First-principles data

VFe5Ni6 (space group C2/m); DFT-r2SCAN; site-projected magnetic moment of V -1.47 μ_B
Ba2RhPt3Ga4 (space group P-4m2); DFT-r2SCAN; unscreened plasma frequency 3.63 eV; rms Fermi velocity ⟨v_F²⟩^(1/2) 5.22 ×10⁵ m/s; ρλ 20.5 ×10⁻¹⁶ Ω m²; smallest principal plasma frequency 2.77 eV; plasma frequency along the direction where it is highest 3.98 eV; figure of merit ρλ along the optimal transport axis 16.5 ×10⁻¹⁶ Ω m²
LaPdCuGe2 (space group P4/nmm); DFT-r2SCAN; main component Vzz of the EFG tensor at La 6.31 ×10²¹ V/m²; electric field gradient asymmetry η at the lanthanum nucleus 0.00; magnitude of the La quadrupole coupling constant 31.4 MHz; highest NQR transition frequency for La 6.74 MHz; main component Vzz of the EFG tensor at Pd -2.13 ×10²¹ V/m²; electric field gradient asymmetry η at the palladium nucleus 0.00
CaLaN (space group P4/nmm); r²SCAN+rVV10; logarithmic volume derivative of the magnetic moment -1.29; bulk modulus of elasticity 51.9 GPa
La2Ir2In3 (space group C2/m); DFT-r2SCAN; calculated band gap with SOC 0.00 eV
Li6FeF8 (space group Immm); r²SCAN+U; ΔE_hull 66 meV atom⁻¹; crystallographic density Dx 3.00 g/cm³
CuSbF5 (space group C2/c); r²SCAN+rVV10; energy separation to the next valence band of the same spin 0.31 eV
AgCu2HS2O10 (space group C2/m); r²SCAN shifted to the HSE06 gap; RI (long-wavelength limit) 2.49; optical dielectric constant 6.19; refractive index at a wavelength of 589 nm 2.65; optical anisotropy Δn in the long-wavelength limit 0.729; Δn at 589 nm 0.718; energy at which direct absorption first reaches 1 per micrometre 1.67 eV
Ba5In (space group C2/m); DFT-r2SCAN; DOS at EF 0.89 per eV per atom
Zr3Rh2PdZnAl2 (space group Amm2); DFT-r2SCAN; average QTAIM charge of Zr 1.60 e; average QTAIM charge of Rh -2.27 e; average QTAIM charge of Pd -2.37 e; average QTAIM charge of Zn -0.23 e; average QTAIM charge of Al 1.18 e
ZrCu3Al2 (space group P6/mmm); DFT-r2SCAN; Cu–Al nearest-neighbor distance 2.45 Å; Zr–Al nearest-neighbor distance 2.94 Å
Mg3Mo2Al18 (space group Fd-3m); DFT-r2SCAN; main component Vzz of the EFG tensor at Mo -2.11 ×10²¹ V/m²; electric field gradient asymmetry η at the molybdenum nucleus 0.00; magnitude of the Mo quadrupole coupling constant 1.13 MHz; highest NQR transition frequency for Mo 0.338 MHz
MgZrSe2 (space group P63/mmc); DFT-r2SCAN; heat of formation -1.4 eV per atom
K3LiCd2H8 (space group P-3m1); DFT-r2SCAN; non-SOC r2SCAN band gap 4.21 eV
CaBi3S6 (space group P2_1/m); r²SCAN+rVV10; Bi 6s PDOS per atom integrated over occupied states 1.9; band center ε_6s − EF of occupied Bi states -10.02 eV; Bi 6p PDOS per atom integrated over occupied states 2.2; S 3p PDOS per atom integrated over occupied states 4.8; band center ε_3p − EF of occupied S states -2.13 eV
ZnGa2Al3 (space group P-1); DFT-r2SCAN; Zn–Al nearest-neighbor distance 2.72 Å; Ga–Al nearest-neighbor distance 2.80 Å
HgRu2O6 (space group P-31m); DFT-HSE06; calculated band-gap energy 1.4 eV
NaTlBaCl6 (space group P312); DFT-HSE06; calculated Eg (direct) 3.80 eV; calculated band gap with SOC 3.72 eV; calculated smallest direct gap including spin–orbit coupling (SOC) 3.78 eV
Sr3Ca3Zn4 (space group Amm2); DFT-r2SCAN; worst-axis resistivity scaling figure of merit ρ0 × λ 20.9 ×10⁻¹⁶ Ω m²
(CH3NH3)2NaRuBr6 (space group C2/m); r²SCAN+rVV10; N–H nearest-neighbor distance 1.02 Å; C–H nearest-neighbor distance 1.09 Å; Ru–Br nearest-neighbor distance 2.52 Å; Na–Br nearest-neighbor distance 2.92 Å
AlSbSe3 (space group Cmc2_1); r²SCAN+rVV10; V/N 28 Å³/atom
HfZr2Pd4P4 (space group Pm); DFT-HSE06; calculated band-gap energy 0.0 eV
SrBiCuS3 (space group Cmcm); r²SCAN shifted to the HSE06 gap; n (E ∥ a, λ = 589 nm) 3.10; refractive index nb at 589 nm 2.94; index of refraction along c at a wavelength of 589 nm 3.26
CaAg2Al2 (space group P4/nmm); DFT-r2SCAN; imaginary part of the interband dielectric function at 0.5 eV 87; imaginary part of the interband dielectric function at 0.75 eV 43; imaginary part of the interband dielectric function at 1 eV 21; imaginary part of the interband dielectric function at 1.25 eV 16; imaginary part of the interband dielectric function at 1.5 eV 13; imaginary part of the interband dielectric function at 2 eV 12